[PBEsol] Rh5In6(0 0 1) surface [Immm], 20.3-Å-thick slab: surface energy σ = 1.22 J m⁻²
[LDA] MnSe2O5(0 0 1) surface [C2/c], 10.2-Å-thick slab (remark: doubtful: it includes the strain energy of another functional's geometry): surface energy σ = 0.36 J m⁻²
[HSEsol] Rb3O4F(1 0 0) surface [I4/mmm], 6.1-Å-thick slab (remark: doubtful: it includes the strain energy of another functional's geometry): surface energy σ = 0.23 J m⁻²
[HISS] CdGa2HfO6(11-20) surface [P-3m1], 3.4-Å-thick slab (remark: doubtful: it includes the strain energy of another functional's geometry): surface energy σ = 0.58 J m⁻²
[HSEsol] CdSnO3 [P21/m], (010) surface, 6.5 Å film (remark: doubtful: it includes the strain energy of another functional's geometry): surface energy σ = 1.17 J m⁻²
[PBEsol] ordered SrSe0.8Te0.2(0 0 1) surface [I4/m], 9.4-Å-thick slab: surface energy σ = 0.37 J m⁻²
[MACE-MPA-0 (machine-learned potential)] PtAg3 [R-3m], (11-20) surface, 5.6 Å film: surface energy σ = 1.09 J m⁻²
[HISS] HfV2P(1 0 0) surface [Cmcm], 8.3-Å-thick slab (remark: doubtful: it includes the strain energy of another functional's geometry): surface energy σ = 2.78 J m⁻²
[r2SCAN] Ni5Ga4Al [P4/mmm], (110) surface, 8.2 Å film: surface energy σ = 1.32 J m⁻²
[LDA] CrRh2(0 1 0) surface [Cmcm], 13.7-Å-thick slab: surface energy σ = 3.42 J m⁻²
[r2SCAN] Nb2Pd(1 0 1) surface [I4/mcm], 6.0-Å-thick slab: surface energy σ = 2.16 J m⁻²
[BLYP] Mg2RuH6(1 1 1) surface [Fm-3m], 3.8-Å-thick slab (remark: doubtful: it includes the strain energy of another functional's geometry): surface energy σ = 0.23 J m⁻²
[HSE06] Ti2Rh6B(1 1 1) surface [Fm-3m], 4.5-Å-thick slab (remark: doubtful: it includes the strain energy of another functional's geometry): surface energy σ = 2.39 J m⁻²
[PBEsol] Pd2Te3(10-11) surface [R-3m], 14.3-Å-thick slab: surface energy σ = 0.73 J m⁻²
[r²SCAN+D3(BJ)+SOC] BaAgBiSe3(0 1 0) surface [P21/m], 4.3-Å-thick slab (remark: doubtful: it includes the strain energy of another functional's geometry): surface energy σ = 0.52 J m⁻²
[PBEsol] Ba3In2O4S2 [I4/mmm], (101) surface, 12.7 Å film: surface energy σ = 0.73 J m⁻²
[PBEsol] Cu2HgGeSTe3 [Cm], (010) surface, 12.7 Å film: surface energy σ = 0.47 J m⁻²
[r2SCAN] ordered Cd0.2Zn0.8S(1 0 0) surface [Imm2], 7.7-Å-thick slab: surface energy σ = 0.50 J m⁻²
[EAM (force field)] Ti4CoAg [P4/mmm], (110) surface, 8.3 Å film: surface energy σ = 1.42 J m⁻²
[PBEsol] Ti6CO2 [Pnnm], (001) surface, 13.3 Å film: surface energy σ = 2.12 J m⁻²
[HSE06] Rb2KCoH6 [Fm-3m], (110) surface, 5.9 Å film: surface energy σ = 0.36 J m⁻²
[HSE06] Pt2Cu5(0 0 1) surface [C2/c], 6.8-Å-thick slab (remark: doubtful: it includes the strain energy of another functional's geometry): surface energy σ = 1.79 J m⁻²
[r2SCAN] La3RuIn(10-10) surface [P63/mmc], 6.5-Å-thick slab: surface energy σ = 0.66 J m⁻²
[r²SCAN+SOC] Y5Ir4In(1 1 0) surface [P4/mmm], 7.1-Å-thick slab (remark: doubtful: it includes the strain energy of another functional's geometry): surface energy σ = 1.32 J m⁻²
[r2SCAN] bismuth pyrotitanate(1 1 0) surface [C2/m], 16.7-Å-thick slab: surface energy σ = 0.54 J m⁻²
[optPBE-vdW] VCoSi(0 0 1) surface [Pnma], 13.5-Å-thick slab (remark: doubtful: it includes the strain energy of another functional's geometry): surface energy σ = 3.01 J m⁻²
[r2SCAN] Rb2OsCl4Br2(1 0 1) surface [I4/mmm], 11.6-Å-thick slab: surface energy σ = 0.07 J m⁻²
[PBEsol] Ag2ZnIn(1 0 0) surface [I4/mmm], 6.2-Å-thick slab: surface energy σ = 0.93 J m⁻²
[HSE03] SrPd2GaSi(1 0 0) surface [P4/nmm], 4.3-Å-thick slab (remark: doubtful: it includes the strain energy of another functional's geometry): surface energy σ = 0.89 J m⁻²
[r²SCAN+SOC] Sc5Pd4Au(1 1 0) surface [P4/mmm], 9.2-Å-thick slab (remark: doubtful: it includes the strain energy of another functional's geometry): surface energy σ = 1.23 J m⁻²
[HISS] RhCo4Ga5(1 1 0) surface [P4/mmm], 6.1-Å-thick slab (remark: doubtful: it includes the strain energy of another functional's geometry): surface energy σ = 0.81 J m⁻²
[LDA] Ta6W5Al(0 0 1) surface [Immm], 20.5-Å-thick slab (remark: doubtful: it includes the strain energy of another functional's geometry): surface energy σ = 3.50 J m⁻²